Calculated properties

formula  case  method  remark  Ru 3d5/2 BE shift from the substrate signal [eV]  ΔBE_initial(Ru 3d5/2) vs. substrate peak [eV]  final-state contribution to the Ru 3d5/2 core-level shift relative to the substrate peak [eV]
bare RuAl(110)  surface Ru atom (bonded to H, 6 Al and 4 Ru, and to C of the adsorbate; 0.1 Å above the adsorbate-free surface's top heavy atom) beside reacted AlMe2(OiPr) (split into C4H10AlO (on Al and Ru) and CH3 (on Ru)), coverage 1.00 per nm²  r²SCAN ΔSCF on r²SCAN+rVV10 geometries  its lab check passed, but had no case like this; other products may be lower  0.13  0.24  -0.11